Computed values

α-cristobalite SiO2(101) with 4.9 single silanols per nm², C atom (in C4H12NO3Si; bonded to 2 H, O and Si) of the adsorbed product of the step O-SiMe2(NMe2)* + O3 → O-SiMe(NMe2)(CH2-OOOH)* (earlier: SiMe2(NMe2)2 binds at O-H and loses NMe2 as HNMe2), coverage 0.61 per nm²; r2SCAN ΔSCF on r2SCAN+rVV10 geometries (remark: its lab check passed, but had no case like this; the product may have lower forms); core-level C 1s binding energy (from the vacuum level of the adsorbate-free surface, calibrated to one measured line): 291.57 eV